Computed values

Bi3InSSeTe4 [Cm, no. 8] by r2SCAN (remark: doubtful: it includes the strain energy of another functional's geometry) → energy of mixing from In4SSeTe4 and Bi4SSeTe4 in the Cm structure 13.94 meV/atom